DFT results

compound  symmetry  system  functional  remark  result
indium gallium zinc oxide  R3m, No. 160  In-site B, ordered structure, neutral defect, B relaxed off-site, resembling an interstitial–vacancy pair, defect concentration 1×10²⁰ cm⁻³  PBEsol (partly with r2SCAN force constants) + T-matrix and Boltzmann transport  the same calculation in r2SCAN missed its lab check; the real, disordered material conducts heat much less well  κph(300 K) along c 12.9 W/(m K)
4H-silicon carbide  -  C-site Ca, 4H, Ca displaced from the h C lattice site, +3 charge state, 1 unpaired electron, no free-carrier scattering, defect density 1×10²⁰ /cm³, directional average  HSE06 (partly with r2SCAN force constants) + T-matrix and Boltzmann transport  the same calculation in r2SCAN missed its lab check on dopants that give free carriers; the defect's scattering is probably a little low; leaves out scattering by the defect's spin or reorientation; may not be converged in the phonon mesh; rough, as its electronic state depends on the k-points  LTC at 300 K with the defect modelled solely by changes in interatomic force constants 136 W/(m K)
diamond (carbon)  -  Na interstitial, charge state -1, free-carrier scattering neglected  PBEsol (partly with r2SCAN force constants) + T-matrix and Boltzmann transport  the same calculation in r2SCAN missed its lab check on dopants that give free carriers; rough, as it's largely extrapolated to long waves; from a small supercell, whose images affect the defect strongly  lattice thermal conductivity κL (300 K, 1e21 defects/cm³) 166 W/(m K)